PBEsol (partly with r²SCAN force constants) + T-matrix and Boltzmann transport predicts that a bismuth-on-germanium substitution in zinc-blende GeSi (ordered model, charge +1, no free-carrier scattering, 1e20 defects/cm³) (remark: the same calculation in r2SCAN missed its lab check on dopants that give free carriers; the real, disordered material conducts heat much less well) has an avg. phonon-defect relaxation rate 1/τ$_{def}$ (f = 0.5 THz) of 0.050 ns⁻¹, an avg. phonon-defect relaxation rate 1/τ$_{def}$ (f = 1 THz) of 1.3 ns⁻¹, an avg. phonon-defect relaxation rate 1/τ$_{def}$ (f = 1.5 THz) of 33 ns⁻¹, an avg. phonon-defect relaxation rate 1/τ$_{def}$ (f = 2 THz) of 130 ns⁻¹, an avg. phonon-defect relaxation rate 1/τ$_{def}$ (f = 3 THz) of 44 ns⁻¹ and an avg. phonon-defect relaxation rate 1/τ$_{def}$ (f = 4 THz) of 46 ns⁻¹.
PBEsol (partly with r²SCAN force constants) + T-matrix and Boltzmann transport gives an indium-on-carbon substitution in 4H-SiC (No. 186) (4H polytype, hexagonal (h) C site, charge +1, 2 unpaired electrons, no free-carrier scattering, 1e20 defects/cm³) (remark: the same calculation in r2SCAN missed its lab check on dopants that give free carriers; the defect's scattering is probably a little low; leaves out scattering by the defect's spin or reorientation; from a small supercell, whose images affect the defect strongly; sensitive to a small gap between the defect's levels) an avg. phonon-defect relaxation rate 1/τ$_{def}$ (f = 2 THz) of 6.1 ns⁻¹, an avg. phonon-defect relaxation rate 1/τ$_{def}$ (f = 3 THz) of 560 ns⁻¹, an avg. phonon-defect relaxation rate 1/τ$_{def}$ (f = 4 THz) of 66 ns⁻¹, an avg. phonon-defect relaxation rate 1/τ$_{def}$ (f = 6 THz) of 150 ns⁻¹, an avg. phonon-defect relaxation rate 1/τ$_{def}$ (f = 8 THz) of 190 ns⁻¹ and an avg. phonon-defect relaxation rate 1/τ$_{def}$ (f = 12 THz) of 160 ns⁻¹.
r²SCAN + T-matrix and Boltzmann transport predicts that Co on Ga's site in zinc-blende GaAs (F-43m) (charge -1, 3 unpaired electrons, no free-carrier scattering, 1e20 defects/cm³) (remark: this method missed its lab check on dopants that give free carriers; the defect's scattering is probably a little low; leaves out scattering by the defect's spin or reorientation; the change in the bonds probably reaches beyond the atoms calculated) has an avg. phonon-defect relaxation rate 1/τ$_{def}$ (f = 0.5 THz) of 0.0082 ns⁻¹, an avg. phonon-defect relaxation rate 1/τ$_{def}$ (f = 1 THz) of 0.15 ns⁻¹, an avg. phonon-defect relaxation rate 1/τ$_{def}$ (f = 1.5 THz) of 1.0 ns⁻¹, an avg. phonon-defect relaxation rate 1/τ$_{def}$ (f = 2 THz) of 6.3 ns⁻¹, an avg. phonon-defect relaxation rate 1/τ$_{def}$ (f = 3 THz) of 9.7 ns⁻¹ and an avg. phonon-defect relaxation rate 1/τ$_{def}$ (f = 4 THz) of 2.5 ns⁻¹.
PBEsol (partly with r²SCAN force constants) + T-matrix and Boltzmann transport predicts that Si on N's site in wurtzite AlN (P63mc) (charge -1, no free-carrier scattering, 1e20 defects/cm³) (remark: the same calculation in r2SCAN missed its lab check on dopants that give free carriers; the defect's scattering is probably a little low; the change in the bonds probably reaches beyond the atoms calculated) has an avg. phonon-defect relaxation rate 1/τ$_{def}$ (f = 2 THz) of 1.7 ns⁻¹, an avg. phonon-defect relaxation rate 1/τ$_{def}$ (f = 3 THz) of 15 ns⁻¹, an avg. phonon-defect relaxation rate 1/τ$_{def}$ (f = 4 THz) of 150 ns⁻¹, an avg. phonon-defect relaxation rate 1/τ$_{def}$ (f = 6 THz) of 130 ns⁻¹, an avg. phonon-defect relaxation rate 1/τ$_{def}$ (f = 8 THz) of 150 ns⁻¹ and an avg. phonon-defect relaxation rate 1/τ$_{def}$ (f = 12 THz) of 120 ns⁻¹.
HSE06 (partly with r²SCAN force constants) + T-matrix and Boltzmann transport predicts that hydrogen at an interstitial site in gallium phosphide GaP (charge +1, no free-carrier scattering, 1e20 defects/cm³) (remark: the same calculation in r2SCAN missed its lab check on dopants that give free carriers; the defect's scattering is probably a little low; rough, as an atom is too loosely held to be harmonic) has an avg. phonon-defect relaxation rate 1/τ$_{def}$ (f = 0.5 THz) of 0.056 ns⁻¹, an avg. phonon-defect relaxation rate 1/τ$_{def}$ (f = 1 THz) of 1.4 ns⁻¹, an avg. phonon-defect relaxation rate 1/τ$_{def}$ (f = 1.5 THz) of 19 ns⁻¹, an avg. phonon-defect relaxation rate 1/τ$_{def}$ (f = 2 THz) of 160 ns⁻¹ and an avg. phonon-defect relaxation rate 1/τ$_{def}$ (f = 3 THz) of 48 ns⁻¹.
PBEsol (partly with r²SCAN force constants) + T-matrix and Boltzmann transport predicts that a substitutional yttrium impurity in diamond (C) (neutral, 1 unpaired electron, 1e20 defects/cm³) (remark: the same calculation in r2SCAN missed its lab check; leaves out scattering by the defect's spin or reorientation; from a small supercell, whose images affect the defect strongly; rough, as an atom is too loosely held to be harmonic; rough, as its distortion may be an artifact of one k-point) has an avg. phonon-defect relaxation rate 1/τ$_{def}$ (f = 4 THz) of 17 ns⁻¹, an avg. phonon-defect relaxation rate 1/τ$_{def}$ (f = 6 THz) of 190 ns⁻¹, an avg. phonon-defect relaxation rate 1/τ$_{def}$ (f = 8 THz) of 93 ns⁻¹, an avg. phonon-defect relaxation rate 1/τ$_{def}$ (f = 12 THz) of 100 ns⁻¹, an avg. phonon-defect relaxation rate 1/τ$_{def}$ (f = 16 THz) of 180 ns⁻¹ and an avg. phonon-defect relaxation rate 1/τ$_{def}$ (f = 24 THz) of 150 ns⁻¹.
r²SCAN + T-matrix and Boltzmann transport gives a niobium-on-silicon substitution in beta-Si$_3$N$_4$ (charge +1, no free-carrier scattering, 1e20 defects/cm³) (remark: this method missed its lab check on dopants that give free carriers; the defect's scattering is probably a little low; this method makes the pure crystal's conductivity far too high) an avg. phonon-defect relaxation rate 1/τ$_{def}$ (f = 2 THz) of 2.3 ns⁻¹, an avg. phonon-defect relaxation rate 1/τ$_{def}$ (f = 3 THz) of 41 ns⁻¹, an avg. phonon-defect relaxation rate 1/τ$_{def}$ (f = 4 THz) of 180 ns⁻¹, an avg. phonon-defect relaxation rate 1/τ$_{def}$ (f = 6 THz) of 180 ns⁻¹, an avg. phonon-defect relaxation rate 1/τ$_{def}$ (f = 8 THz) of 130 ns⁻¹ and an avg. phonon-defect relaxation rate 1/τ$_{def}$ (f = 12 THz) of 110 ns⁻¹.
r²SCAN + T-matrix and Boltzmann transport gives oxygen vacancies in magnesium oxide MgO (neutral, 1e20 defects/cm³) (remark: this method missed its lab check; the change in the bonds probably reaches beyond the atoms calculated; a lower structure may have been missed; this charge state may not be the stable one) an avg. phonon-defect relaxation rate 1/τ$_{def}$ (f = 2 THz) of 0.23 ns⁻¹, an avg. phonon-defect relaxation rate 1/τ$_{def}$ (f = 3 THz) of 1.0 ns⁻¹, an avg. phonon-defect relaxation rate 1/τ$_{def}$ (f = 4 THz) of 3.0 ns⁻¹, an avg. phonon-defect relaxation rate 1/τ$_{def}$ (f = 6 THz) of 15 ns⁻¹, an avg. phonon-defect relaxation rate 1/τ$_{def}$ (f = 8 THz) of 47 ns⁻¹ and an avg. phonon-defect relaxation rate 1/τ$_{def}$ (f = 12 THz) of 52 ns⁻¹.
r²SCAN + T-matrix and Boltzmann transport gives a substitutional tellurium impurity in Si (charge +2, no free-carrier scattering, 1e20 defects/cm³) (remark: this method missed its lab check on dopants that give free carriers) an avg. phonon-defect relaxation rate 1/τ$_{def}$ (f = 1 THz) of 0.44 ns⁻¹, an avg. phonon-defect relaxation rate 1/τ$_{def}$ (f = 1.5 THz) of 3.3 ns⁻¹, an avg. phonon-defect relaxation rate 1/τ$_{def}$ (f = 2 THz) of 23 ns⁻¹, an avg. phonon-defect relaxation rate 1/τ$_{def}$ (f = 3 THz) of 270 ns⁻¹, an avg. phonon-defect relaxation rate 1/τ$_{def}$ (f = 4 THz) of 92 ns⁻¹ and an avg. phonon-defect relaxation rate 1/τ$_{def}$ (f = 6 THz) of 81 ns⁻¹.
r²SCAN + T-matrix and Boltzmann transport predicts that a magnesium-on-beryllium substitution in wurtzite BeO (No. 186) (neutral, 1e20 defects/cm³) (remark: this method missed its lab check) has an avg. phonon-defect relaxation rate 1/τ$_{def}$ (f = 3 THz) of 1.0 ns⁻¹, an avg. phonon-defect relaxation rate 1/τ$_{def}$ (f = 4 THz) of 4.9 ns⁻¹, an avg. phonon-defect relaxation rate 1/τ$_{def}$ (f = 6 THz) of 110 ns⁻¹, an avg. phonon-defect relaxation rate 1/τ$_{def}$ (f = 8 THz) of 190 ns⁻¹, an avg. phonon-defect relaxation rate 1/τ$_{def}$ (f = 12 THz) of 73 ns⁻¹ and an avg. phonon-defect relaxation rate 1/τ$_{def}$ (f = 16 THz) of 58 ns⁻¹.
r²SCAN + T-matrix and Boltzmann transport gives an antimony-on-zinc substitution in zinc oxide ZnO (charge +3, no free-carrier scattering, 1e20 defects/cm³) (remark: this method missed its lab check on dopants that give free carriers; the defect's scattering is probably a little low; the change in the bonds probably reaches beyond the atoms calculated; the longest shear waves are probably too slow) an avg. phonon-defect relaxation rate 1/τ$_{def}$ (f = 0.5 THz) of 0.57 ns⁻¹ and an avg. phonon-defect relaxation rate 1/τ$_{def}$ (f = 1 THz) of 8.9 ns⁻¹.
r²SCAN + T-matrix and Boltzmann transport predicts that a chlorine-on-arsenic substitution in aluminum arsenide AlAs (charge +2, no free-carrier scattering, 1e20 defects/cm³) (remark: this method missed its lab check on dopants that give free carriers; the defect's scattering is probably a little low; rough, as an atom is too loosely held to be harmonic) has an avg. phonon-defect relaxation rate 1/τ$_{def}$ (f = 0.5 THz) of 40 ns⁻¹, an avg. phonon-defect relaxation rate 1/τ$_{def}$ (f = 1 THz) of 17 ns⁻¹, an avg. phonon-defect relaxation rate 1/τ$_{def}$ (f = 1.5 THz) of 150 ns⁻¹, an avg. phonon-defect relaxation rate 1/τ$_{def}$ (f = 2 THz) of 17 ns⁻¹, an avg. phonon-defect relaxation rate 1/τ$_{def}$ (f = 3 THz) of 38 ns⁻¹ and an avg. phonon-defect relaxation rate 1/τ$_{def}$ (f = 4 THz) of 77 ns⁻¹.
HSE06 (partly with r²SCAN force constants) + T-matrix and Boltzmann transport gives a germanium-on-gallium substitution in β-Ga$_2$O$_3$ (No. 12) (tetrahedral Ga site, charge +1, no free-carrier scattering, 1e20 defects/cm³) (remark: the same calculation in r2SCAN missed its lab check on dopants that give free carriers; the defect's scattering is probably a little low) an avg. phonon-defect relaxation rate 1/τ$_{def}$ (f = 1.5 THz) of 0.26 ns⁻¹, an avg. phonon-defect relaxation rate 1/τ$_{def}$ (f = 2 THz) of 1.8 ns⁻¹, an avg. phonon-defect relaxation rate 1/τ$_{def}$ (f = 3 THz) of 6.7 ns⁻¹, an avg. phonon-defect relaxation rate 1/τ$_{def}$ (f = 4 THz) of 23 ns⁻¹ and an avg. phonon-defect relaxation rate 1/τ$_{def}$ (f = 6 THz) of 18 ns⁻¹.
HSE06 (partly with r²SCAN force constants) + T-matrix and Boltzmann transport gives zinc at an interstitial site in α-Al$_2$O$_3$ (No. 167) (charge +2, no free-carrier scattering, 1e20 defects/cm³) (remark: the same calculation in r2SCAN missed its lab check on dopants that give free carriers; the defect's scattering is probably a little low) an avg. phonon-defect relaxation rate 1/τ$_{def}$ (f = 2 THz) of 1.6 ns⁻¹, an avg. phonon-defect relaxation rate 1/τ$_{def}$ (f = 3 THz) of 9.7 ns⁻¹, an avg. phonon-defect relaxation rate 1/τ$_{def}$ (f = 4 THz) of 92 ns⁻¹, an avg. phonon-defect relaxation rate 1/τ$_{def}$ (f = 6 THz) of 180 ns⁻¹, an avg. phonon-defect relaxation rate 1/τ$_{def}$ (f = 8 THz) of 200 ns⁻¹ and an avg. phonon-defect relaxation rate 1/τ$_{def}$ (f = 12 THz) of 190 ns⁻¹.
HSE06 (partly with r²SCAN force constants) + T-matrix and Boltzmann transport predicts that an oxygen-on-arsenic substitution in cubic BAs (charge +1, O relaxed off the site, no free-carrier scattering, 1e20 defects/cm³) (remark: the same calculation in r2SCAN missed its lab check on dopants that give free carriers; from a small supercell, whose images affect the defect strongly) has an avg. phonon-defect relaxation rate 1/τ$_{def}$ (f = 1.5 THz) of 1.3 ns⁻¹, an avg. phonon-defect relaxation rate 1/τ$_{def}$ (f = 2 THz) of 4.1 ns⁻¹, an avg. phonon-defect relaxation rate 1/τ$_{def}$ (f = 3 THz) of 24 ns⁻¹, an avg. phonon-defect relaxation rate 1/τ$_{def}$ (f = 4 THz) of 89 ns⁻¹, an avg. phonon-defect relaxation rate 1/τ$_{def}$ (f = 6 THz) of 100 ns⁻¹ and an avg. phonon-defect relaxation rate 1/τ$_{def}$ (f = 8 THz) of 110 ns⁻¹.
r²SCAN + T-matrix and Boltzmann transport gives As on In's site in zinc-blende InP (F-43m) (neutral, 1e20 defects/cm³) (remark: this method missed its lab check) an avg. phonon-defect relaxation rate 1/τ$_{def}$ (f = 0.5 THz) of 0.76 ns⁻¹, an avg. phonon-defect relaxation rate 1/τ$_{def}$ (f = 1 THz) of 27 ns⁻¹, an avg. phonon-defect relaxation rate 1/τ$_{def}$ (f = 1.5 THz) of 150 ns⁻¹, an avg. phonon-defect relaxation rate 1/τ$_{def}$ (f = 2 THz) of 52 ns⁻¹ and an avg. phonon-defect relaxation rate 1/τ$_{def}$ (f = 3 THz) of 59 ns⁻¹.